Simulation summary

* a free-standing (111) film of 2 cation layers cut from polar orthorhombic (Pca21) HfO2, polar axis c, with 4 × (O replaced by 2 F) on each face per 45 Å² cell, faces named by its polarization as cut: LDA on r²SCAN+rVV10 geometries (remark: not checked against measurements; the film left that phase as it relaxed, and what it became depends on the search; the phase may yet survive in DFT) excess energy per surface area (mean of both faces, relative to the crystal and free HF and H2O at 0 K) -1.097 J/m², energy relative to the bulk monoclinic (P21/c) phase and free HF and H2O at 0 K -720.6 meV per cation, energy change from the bare film (per O replaced by 2 F, taking up HF and giving off H2O, negative if favorable) -1.838 eV, vacuum level at the polarization's positive face minus that at its negative face -0.24 eV